r²SCAN predicts that HfSi₃C₄ in Amm2 has a crystal density of 5.505 g/cm3, a mean nearest-neighbour (NN) spacing of 1.919 angstrom, a cell length a of 3.191 angstrom, a unit-cell parameter b of 6.466 angstrom, a unit-cell parameter c of 9.088 angstrom and a Hf-site bond length averaged over the 4 nearest neighbours of 2.090 angstrom.
r²SCAN gives LiPt₂Ca₂ in Immm a crystal density of 7.640 g/cm3, a mean nearest-neighbour (NN) spacing of 2.744 angstrom, a cell length a of 4.243 angstrom, a unit-cell parameter b of 5.667 angstrom, a unit-cell parameter c of 8.628 angstrom and a Li-site bond length averaged over the 4 nearest neighbours of 2.579 angstrom.
r²SCAN gives Mo₅Cr₃ in Im3̄m a crystal density of 9.340 g/cm3, a mean nearest-neighbour (NN) spacing of 2.638 angstrom, a cell length a of 6.092 angstrom and a Cr-site bond length averaged over the 8 nearest neighbours of 2.638 angstrom.
GGA-PBEsol gives Hf4Fe3Pt in Pmmm a crystal density of 14.24 g/cm3, a mean nearest-neighbour (NN) spacing of 2.684 angstrom, a cell length a of 3.174 angstrom, a unit-cell parameter b of 4.486 angstrom, a unit-cell parameter c of 8.818 angstrom and a Pt-site bond length averaged over the 14 nearest neighbours of 2.940 angstrom.
r²SCAN+rVV10 gives NiSe₂ in P3̄m1 a crystal density of 6.606 g/cm3, a mean nearest-neighbour (NN) spacing of 2.382 angstrom, a cell length a of 3.543 angstrom, a unit-cell parameter c of 5.010 angstrom and a min. NN distance for Ni of 2.382 angstrom. In experiments on NiSe2 (Pa-3), the density is 6.7948 g/cm³ (300 K).
r²SCAN gives CdZn₇Pt in Fmm2 a crystal density of 9.562 g/cm3, a mean nearest-neighbour (NN) spacing of 2.660 angstrom, a cell length a of 3.859 angstrom, a unit-cell parameter b of 11.74 angstrom, a unit-cell parameter c of 11.73 angstrom and a Cd-site bond length averaged over the 12 nearest neighbours of 2.812 angstrom.
r²SCAN predicts that Sn₂CaKO₆ in Cmmm has a crystal density of 5.177 g/cm3, a mean nearest-neighbour (NN) spacing of 2.160 angstrom, a cell length a of 8.069 angstrom, a unit-cell parameter b of 8.074 angstrom, a unit-cell parameter c of 4.063 angstrom and a Sn-site bond length averaged over the 6 nearest neighbours of 2.041 angstrom.
HSE06+D3 gives CH₄ in I4̄3m a crystal density of 0.568 g/cm3 and a mean nearest-neighbour (NN) spacing of 1.089 angstrom.
HSE predicts that K₃SbO₄ in Imm2 has a crystal density of 2.654 g/cm3, a mean nearest-neighbour (NN) spacing of 2.122 angstrom, a cell length a of 6.406 angstrom, a unit-cell parameter b of 8.592 angstrom and a unit-cell parameter c of 6.891 angstrom.
GGA-PBEsol predicts that RhCo₃Ru in R3m has a crystal density of 10.71 g/cm3, a mean nearest-neighbour (NN) spacing of 2.483 angstrom, a cell length a of 2.582 angstrom, a unit-cell parameter c of 30.70 angstrom and a Rh-site bond length averaged over the 12 nearest neighbours of 2.603 angstrom.
r²SCAN predicts that InLa₂Te in Pmmm has a crystal density of 6.181 g/cm3, a mean nearest-neighbour (NN) spacing of 3.272 angstrom, a cell length a of 4.429 angstrom, a unit-cell parameter b of 4.818 angstrom, a unit-cell parameter c of 6.550 angstrom and a min. NN distance for In of 3.272 angstrom.
r²SCAN predicts that HgCu₂Au in I4̄m2 has a crystal density of 14.16 g/cm3, a mean nearest-neighbour (NN) spacing of 2.725 angstrom, a cell length a of 3.853 angstrom, a unit-cell parameter c of 8.286 angstrom and a Hg-site bond length averaged over the 12 nearest neighbours of 2.794 angstrom.
rev-vdW-DF2 predicts that CrCu₂Se₄ in C2 has a crystal density of 5.533 g/cm3 and a mean nearest-neighbour (NN) spacing of 2.308 angstrom.
r²SCAN gives In₄PAsSb₂ in Pmm2 a crystal density of 5.419 g/cm3 and a mean nearest-neighbour (NN) spacing of 2.699 angstrom.
r²SCAN+D3(BJ) gives WSeTe in C2/m (C2/m order with 55% unlike pairs) a crystal density of 9.334 g/cm3, a mean nearest-neighbour (NN) spacing of 2.592 angstrom, a cell length a of 28.00 angstrom, a unit-cell parameter b of 3.419 angstrom, a unit-cell parameter c of 5.911 angstrom and an angle β between the conventional lattice vectors a and c of 100.8 deg.
r²SCAN gives FePO₄ in I4₁/a (at 6 GPa) a crystal density of 4.683 g/cm3, a mean nearest-neighbour (NN) spacing of 1.626 angstrom and a P-site bond length averaged over the 8 nearest neighbours of 2.116 angstrom. In the lab, FePO4 (α, P3121) at ambient pressure shows a density of 3.05 g/cm³ (298 K, average of five determinations, crystal structure).
GGA-PBEsol predicts that CoCr₅ in Cmmm (remark: doubtful) has a crystal density of 7.942 g/cm3, a mean nearest-neighbour (NN) spacing of 2.421 angstrom, a cell length a of 3.958 angstrom, a unit-cell parameter b of 11.87 angstrom, a unit-cell parameter c of 2.838 angstrom and a Cr-site bond length averaged over the 12 nearest neighbours of 2.556 angstrom.
r²SCAN predicts that Mg2Zn3STe4 in R3m has a crystal density of 4.567 g/cm3, a mean nearest-neighbour (NN) spacing of 2.586 angstrom, a cell length a of 4.310 angstrom, a unit-cell parameter c of 53.38 angstrom and a Mg-site bond length averaged over the 4 nearest neighbours of 2.738 angstrom.
r²SCAN predicts that Ga₃B₂P₂Sb₃ in I4̄m2 has a crystal density of 5.199 g/cm3, a mean nearest-neighbour (NN) spacing of 2.326 angstrom, a cell length a of 3.858 angstrom, a unit-cell parameter c of 28.23 angstrom and a B-site bond length averaged over the 4 nearest neighbours of 2.257 angstrom.
r²SCAN gives Ga₂Ag₂ScSr in P3̄m1 a crystal density of 6.093 g/cm3, a mean nearest-neighbour (NN) spacing of 2.826 angstrom, a cell length a of 4.543 angstrom, a unit-cell parameter c of 7.438 angstrom and an Ag-site bond length averaged over the 7 nearest neighbours of 2.807 angstrom.
HSE predicts that TiAl₂BaO₆ in R3̄ has a crystal density of 4.159 g/cm3, a mean nearest-neighbour (NN) spacing of 1.965 angstrom, a cell length a of 4.971 angstrom, a unit-cell parameter c of 18.76 angstrom and a Ti-site bond length averaged over the 6 nearest neighbours of 1.959 angstrom.
r²SCAN gives CoFeCr₁₀ in I4/mmm (remark: doubtful) a crystal density of 7.814 g/cm3, a mean nearest-neighbour (NN) spacing of 2.430 angstrom, a cell length a of 4.001 angstrom, a unit-cell parameter c of 16.85 angstrom and a d_avg (Cr site to first-shell neighbours) of 2.585 angstrom.
r²SCAN predicts that ZnBe₂Mg₂Te₅ in R3m has a crystal density of 5.563 g/cm3, a mean nearest-neighbour (NN) spacing of 2.792 angstrom, a cell length a of 3.991 angstrom, a unit-cell parameter c of 49.98 angstrom and a Be-site bond length averaged over the 6 nearest neighbours of 2.745 angstrom.
r²SCAN predicts that AlRbP in C2/m has a crystal density of 3.067 g/cm3, a mean nearest-neighbour (NN) spacing of 2.697 angstrom, a cell length a of 10.71 angstrom, a unit-cell parameter b of 3.961 angstrom, a unit-cell parameter c of 8.432 angstrom and an angle β between the conventional lattice vectors a and c of 119.7 deg.